Computed values

RbBaYWO6 (P42/mmc) by AMSET without the carriers' screening of phonons (r2SCAN's bands fitted to HSE06's, with spin-orbit coupling) -> electron mobility at 900 K (AMSET) 3 cm²/(V s), AMSET-calculated power factor (PF) at 900 K, maximised over electron concentration 8.4 μW/(cm K²), S (AMSET, n_e = 10¹⁹ cm⁻³, T = 900 K) -515 μV/K, peak n-type ZT at 900 K with an assumed lattice thermal conductivity 0.54, electron mobility μ_e at 900 K along the second-highest-mobility axis (AMSET) 3 cm²/(V s), Fröhlich scattering rate for electrons in the pristine material at 900 K 721.4 per ps
Mg3S2O10H2 (P4_32_12) by r²SCAN -> net magnetization 0.0 μB per atom